When InHf₂N (R3m) is calculated with DFT (r2SCAN), the near-Fermi-level density of states (DOS, window half-width ≈ 0.2 eV) is 0.353 states/eV per atom and the Fermi velocity averaged over the Fermi surface is 5.087 10⁵ m/s.

We ran DFT (LDA) on ZnPd₂MnSc₄ (R3̄m) and found that its near-Fermi-level density of states (DOS, window half-width ≈ 0.2 eV) is 0.751 states/eV per atom.

We ran DFT (LDA) on AlAu₂Zr (P6₃/mmc) ((0001) biaxial strain, ε = -2.4%) and found that its near-Fermi-level density of states (DOS, window half-width ≈ 0.2 eV) is 0.557 states/eV per atom, its energy difference ΔE with respect to the unstrained lattice is 17.73 meV per atom and its average in-plane stress (σ_xx + σ_yy)/2 (tensile > 0) is -6.536 GPa.

When RhV (Cmmm) (under biaxial strain of -3% in the (001) plane, other dimensions fixed) is calculated with MGGAC, the near-Fermi-level density of states (DOS, window half-width ≈ 0.2 eV) is 0.489 states/eV per atom and the Fermi velocity averaged over the Fermi surface is 3.577 10⁵ m/s.

When AlB2-type TiB₂ (+2.25% [11̄00]/[112̄0] shear strain) is calculated with DFT (LDA), the near-Fermi-level density of states (DOS, window half-width ≈ 0.2 eV) is 0.125 states/eV per atom, the energy difference ΔE with respect to the unstrained lattice is 4.102 meV per atom and the shear stress is 7.159 GPa.

When GaAlRu₄La₄ (C2) is calculated with hybrid DFT (HSE06), the near-Fermi-level density of states (DOS, window half-width ≈ 0.2 eV) is 0.308 states/eV per atom.

When IrGe (P2₁3) is calculated with DFT (LDA), the near-Fermi-level density of states (DOS, window half-width ≈ 0.2 eV) is 0.185 states/eV per atom.

We ran DFT (r2SCAN) on In₂Ru (Fddd) and found that its near-Fermi-level density of states (DOS, window half-width ≈ 0.2 eV) is 0.106 states/eV per atom.

When Ga₅NiU (P4/mmm) is calculated with DFT (LDA) (remark: not the ground state), the near-Fermi-level density of states (DOS, window half-width ≈ 0.2 eV) is 0.995 states/eV per atom and the spin polarization around the Fermi energy is 28.69 %.

When In₅RuHf (P4/mmm) is calculated with DFT-PBEsol, the near-Fermi-level density of states (DOS, window half-width ≈ 0.2 eV) is 0.437 states/eV per atom, the Voigt–Reuss–Hill shear modulus is 37.12 GPa, the isotropic Young's modulus in the Voigt–Reuss–Hill (VRH) scheme is 98.94 GPa, the elastic constant C11 is 151.6 GPa, the elastic constant C12 is 57.33 GPa and the elastic constant C13 is 81.48 GPa.

We ran DFT (r2SCAN) on ZrP (P6₃/mmc) (cell parameters taken from NpP) (remark: doubtful: it relaxed to a cell whose proportions differ from the given one's by over 8%) and found that its near-Fermi-level density of states (DOS, window half-width ≈ 0.2 eV) is 0.664 states/eV per atom and its Fermi velocity averaged over the Fermi surface is 3.989 10⁵ m/s.

When HfVNb2N2 (Amm2) is calculated with hybrid DFT (HSE06), the near-Fermi-level density of states (DOS, window half-width ≈ 0.2 eV) is 0.488 states/eV per atom.

We ran optPBE-vdW on InAlRh₄La₄ (C2/m) and found that its near-Fermi-level density of states (DOS, window half-width ≈ 0.2 eV) is 0.829 states/eV per atom.

We ran mBEEF on Pb₃Sr (Pm3̄m) (remark: doubtful) and found that its near-Fermi-level density of states (DOS, window half-width ≈ 0.2 eV) is 0.481 states/eV per atom and its Fermi velocity averaged over the Fermi surface is 4.735 10⁵ m/s.

We ran optB88-vdW on Pd₅TaSi (P4/mmm) and found that its near-Fermi-level density of states (DOS, window half-width ≈ 0.2 eV) is 0.743 states/eV per atom, its Voigt–Reuss–Hill shear modulus is 50.90 GPa, its isotropic Young's modulus in the Voigt–Reuss–Hill (VRH) scheme is 139.8 GPa, its elastic constant C11 is 233.6 GPa, its elastic constant C12 is 175.6 GPa and its elastic constant C13 is 143.0 GPa.

We ran DFT (r2SCAN) on GaPdCr₆ (Pm3̄) (remark: doubtful: a missing or small moment may come from starting with too little spin, or none) and found that its near-Fermi-level density of states (DOS, window half-width ≈ 0.2 eV) is 0.947 states/eV per atom.